Calculated properties

Ti5Cu [Cmmm] | HSE06 | Debye temperature ΘD from the average sound velocity 415.0 K
Ca3AsBrCl2 [P4/mmm] | PBEsol | Debye temperature ΘD from the average sound velocity 322.8 K
YMg3Pt4Sb4 [P-43m] | r2SCAN | Debye temperature ΘD from the average sound velocity 252.5 K
In2Ga2PSbN2 [Pm] | PET-OMat-S (machine-learned potential) | Debye temperature ΘD from the average sound velocity 317.8 K
ordered Ba1.5Sr0.5SiS4 [C2] | PBEsol | Debye temperature ΘD from the average sound velocity 239.4 K
MgLaCuAu [R3m] | PBEsol | Debye temperature ΘD from the average sound velocity 219.5 K
MgV2Se4 [C2/m] | PBEsol | Debye temperature ΘD from the average sound velocity 332.2 K
In5As3O3 [Pmm2] | SevenNet-l3i5 (machine-learned potential) | Debye temperature ΘD from the average sound velocity 182.7 K
Sc2ZrN3 [Immm] | PBEsol | Debye temperature ΘD from the average sound velocity 831.0 K
Na2HOBr [P21/m] | SevenNet-l3i5 (machine-learned potential) | Debye temperature ΘD from the average sound velocity 237.7 K
TiMoRu2 [Cmcm] | PBEsol | Debye temperature ΘD from the average sound velocity 420.5 K
KMg4P3 [R-3m] | PBEsol | Debye temperature ΘD from the average sound velocity 431.8 K
RbIF6 [R-3m] | PBEsol | Debye temperature ΘD from the average sound velocity 157.3 K
SrCaO2 [R-3m] | PBEsol | Debye temperature ΘD from the average sound velocity 522.0 K
ordered Sc0.6In0.2Ga0.2N [R3m] | PBEsol | Debye temperature ΘD from the average sound velocity 648.4 K
LiBeAs [P63mc] | PBEsol | Debye temperature ΘD from the average sound velocity 566.2 K